Computed values

polar orthorhombic (Pca21) Hf$_{0.5}$Zr$_{0.5}$O$_{2}$ with Al on 6.25% of the cation sites and H on 3.12% of the anion sites, stress-free, one quasi-random Hf15Zr15Al2O62H2 cell | PBEsol (remark: not checked against measurements) | a-axis lattice parameter: 5.242 Å | b-axis lattice constant: 5.009 Å | cell parameter c: 5.031 Å
polar orthorhombic (Pca21) Hf0.25Zr0.75O2 with Si on 3.12% of the cation sites, stress-free, one quasi-random Zr24Hf7SiO64 cell | LDA (remark: not checked against measurements) | a-axis lattice parameter: 5.213 Å | b-axis lattice constant: 4.991 Å | cell parameter c: 5.012 Å
(Na, Ga) co-doped layered hexagonal ZnO with 4.17% Na and 4.17% Ga on the cation sites, layers held flat, stress-free, one quasi-random Zn44Na2Ga2O48 cell | LDA (remark: not checked against measurements) | a-axis lattice parameter: 3.384 Å | cell parameter c: 4.407 Å
ZB BeO containing 33.3% zinc (cation basis), stress-free, one quasi-random Be32Zn16O48 cell | LDA (remark: not checked against measurements) | a-axis lattice parameter: 4.003 Å
layered hexagonal (held flat) GaN with Gd on 33.3% of the cation sites, clamped to the wurtzite phase's (0001) plane at -3% biaxial strain, one quasi-random Ga32Gd16N48 cell | PBEsol (remark: not checked against measurements) | a-axis lattice parameter: 3.303 Å | cell parameter c: 5.966 Å
wurtzite-type ZnO with cadmium substituted on 8.33% of the cation sites, (0001) film at 0% biaxial strain, one quasi-random Zn44Cd4O48 cell | PBEsol (remark: not checked against measurements) | a-axis lattice parameter: 3.259 Å | cell parameter c: 5.252 Å
RP-type layered perovskite Sr$_{4}$Zr$_{3}$O$_{10}$, (001) film at 0% biaxial strain, space group P21/c, the ideal Ruddlesden-Popper cell's axes a ≤ b | LDA (remark: not checked against measurements; the Ruddlesden-Popper cell can't hold tilts that may lower it) | cell length a: 4.065 Å | b-axis length: 4.065 Å | unit-cell edge length c: 28.707 Å | unit-cell volume per formula unit (V/Z): 237.21 Å³ | mean octahedron–anion–octahedron bond angle: 155.4 deg | largest absolute difference between a cell angle and 90°: 0.4 deg
Zn/Ta co-substituted rutile TiO$_{2}$ (1 Zn and 2 Ta per 16 f.u., each replacing one Ti), lowest arrangement found, stress-free, space group Cm, the ideal rutile cell's axes a ≤ b | r2SCAN+rVV10 (remark: not checked against measurements; the rutile cell can't hold a distortion that may lower it) | cell length a: 4.614 Å | b-axis length: 4.614 Å | unit-cell edge length c: 2.972 Å | unit-cell volume per formula unit (V/Z): 31.64 Å³